Simulation summary

| Crystal | System | Functional | Remark | Mean effective coordination number CN_eff for cation plane 1 from the top surface and its counterpart from the bottom surface | Mean effective coordination number CN_eff for cation plane 2 from the top surface and its counterpart from the bottom surface | Mean effective coordination number CN_eff for cation plane 3 from the top surface and its counterpart from the bottom surface |
|---|---|---|---|---|---|---|
| slab model of the monoclinic ZrO$_{2}$ (001) surface (P21/c, free-standing, 6 cation layers) | after adsorption of 2 NH$_{3}$ per 27 Å² on each of the two surfaces | r2SCAN+rVV10 | not checked against measurements | 6.5 | 6.7 | 6.7 |